Computed values

Within MS-PBEl, a GaMgNi2(110) slab (space group P4/mmm) (thickness t = 6.2 Å) is found to have a calculated band gap of 0.00 eV.
a Ca4Sr3Zn(110) slab (space group P4/mmm) (thickness t = 5.5 Å) was studied in r2SCAN, where its surface energy σ equals 0.44 J m⁻².
a CdO3Sn(11-20) slab (space group R3c) (thickness t = 8.3 Å) was studied in GAM, where its IP equals 6.34 eV.
Within MACE-MPA-0 (machine-learned potential), Mn incorporated on the Cr sublattice in CrHfN (space group P4/nmm) (1/8 substitution) is found to have an energy of substitution of 0.21 eV.